DFT results

the rhombohedral V2NbC2(11-20) surface (R-3m, rhombohedral) (d_slab = 7.5 Å) was studied in SevenNet-0 (machine-learned potential), where its γ_surf equals 2.85 J m-2. The (11-20) surface of V3Mo2 (R-3m) (4.2 Å film) was studied in LDA (remark: doubtful: it includes the strain energy of another functional's geometry), where its γ_surf equals 3.18 J m-2.